DFT-r2SCAN run on amorphous InGaZnO4, O atom (bonded to 2 In and 2 Ga at 1.88 to 2.38 Å), defect-free quenched configuration #6 (remark: such values missed their lab check; a learned potential made the glass) finished: electric quadrupole coupling constant C_Q of the O-17 nucleus = -3.30 MHz, η (EFG) = 0.62